Calculated properties

PBEsol predicts that the (100) surface of Al2PAs (space group Pmn21) (9.9 Å film) has an avg. NN distance r_NN of 2.372 angstrom, a slab thickness between the outermost nuclei of 8.453 angstrom and a shortest interatomic distance of 2.324 angstrom.
PBE predicts that a (001) slab of MoAs (~10 Å thick, outermost Mo replaced by Ta) has an avg. NN distance r_NN of 2.524 angstrom, a height difference Δz between the highest and lowest atoms of 8.274 angstrom and a separation between a replacement atom and the closest atom in the rest of the thin film of 2.467 angstrom.
r2SCAN gives a (0 1 0)-oriented AlB₂N₃ surface (space group Cc) (8.0-Å-thick slab) an avg. NN distance r_NN of 1.505 angstrom, a slab thickness between the outermost nuclei of 6.262 angstrom and a shortest interatomic distance of 1.421 angstrom.
PBE+D3(BJ) predicts that a two-dimensional crystal of BeCl₂ (space group P3̄m1) (1L) has an avg. NN distance r_NN of 2.252 angstrom, a height difference Δz between the highest and lowest atoms of 2.515 angstrom and a unit cell dimension a of 3.235 angstrom.
LDA gives the (11-20) surface of HfZrN2 (space group P-6m2) (9.4 Å film) an avg. NN distance r_NN of 2.159 angstrom, a slab thickness between the outermost nuclei of 7.801 angstrom and a shortest interatomic distance of 2.058 angstrom.
PBE predicts that a (112̄0)-oriented WC-type NbN surface (4.4-Å-thick slab) has an avg. NN distance r_NN of 2.115 angstrom, a slab thickness between the outermost nuclei of 2.779 angstrom and a shortest interatomic distance of 2.068 angstrom.
r2SCAN predicts that a (1 1 0)-oriented skutterudite RhSb₃ surface (9.8-Å-thick slab) has an avg. NN distance r_NN of 2.577 angstrom, a slab thickness between the outermost nuclei of 8.813 angstrom and a shortest interatomic distance of 2.486 angstrom.
PBE predicts that a (0 0 1)-oriented rutile-type WO₂ surface (5.4-Å-thick slab) has an avg. NN distance r_NN of 1.918 angstrom, a slab thickness between the outermost nuclei of 3.931 angstrom and a shortest interatomic distance of 1.898 angstrom.